First-principles data

* amorphous SiO2 with 4.1 OH per nm², band of the symmetric Si-O stretch of O bonded to two Si (mixed with the skeletal bend at Si bonded to C, Cl and two O; the higher in wavenumber of 2 such; 3 modes per cell) at the reacting site after the step O-H* + O-Si(nPr)Cl2* → (O)2Si(nPr)Cl* + HCl (earlier: Si(nPr)Cl3 binds at O-H and loses Cl as HCl), 1.5 nm² cell: r2SCAN+rVV10 (remark: one small patch, and a learned potential made the glass; the product may have lower forms; less sure, as it couples to atoms that were held) band composition (share of the assigned motion) 37 %
* (OH + H)/Si(100)-(2×1) with one pair on every dimer and all pairs oriented alike along the row, band of the symmetric Hf-Cl stretch of Cl bonded to Hf (mixed with the motion of the slab's own bonds; one mode per cell) at the reacting site after the step O-H* + O-HfCl3* → (O)2HfCl2* + HCl (earlier: HfCl4 binds at O-H and loses Cl as HCl), in-plane cell area of 1.2 nm²: r2SCAN+rVV10 (remark: the product may have lower forms; less sure, as it couples to atoms that were held) band composition (share of the assigned motion) 74 %